HfZr6In in P-6m2
functional: mBEEF
mean density of states in a window of roughly ±0.4 eV centred on EF: 0.958 states/eV per atom

Ti2Mo2GeSi in P4mm
functional: LDA
mean density of states in a window of roughly ±0.4 eV centred on EF: 0.900 states/eV per atom